{"formula": "orthorhombic La4Ce2CoSn2", "sg": "Amm2, orthorhombic", "xc": "DFT-PBEsol", "remark": "doubtful: the cell and its end members may not have kept one structure", "mixing enthalpy with respect to P-62m La6CoSn2 and P-62m Ce6CoSn2 [meV per atom]": 61.33}